DFT results

- RaSr₂Cd₆As₆ (P3̄1m): GGA-PBEsol formation energy per atom -0.59 eV/atom
- 1T-titanium(IV) sulfide: r²SCAN+D3(BJ) formation energy per atom -1.58 eV/atom [measured: formation enthalpy = -407.1 kJ/mol, or -1.4064 eV/atom (A (low-temperature solid), 298 K)]